Calculated properties

According to r²SCAN, a Zn atom (bonded to 4 O; 2.36 Å from the defect) at interstitial H (charge -1; as a hydroxyl; nearest metals Zn at 2.4 Å, Zn at 2.4 Å, Ga at 2.6 Å, In at 2.9 Å and In at 3.5 Å) in low-density amorphous structure of InGaZnO4 at 5.24 grams per cubic centimetre (remark: such values missed their lab check; a learned potential made the glass; it may ionize in a larger cell; metals trap two of the electrons, and in HSE06 such forms are almost never as stable as charge +1) has a quadrupole coupling C_Q of ⁶⁷Zn of -10.7 MHz and a field-gradient asymmetry η of 0.80.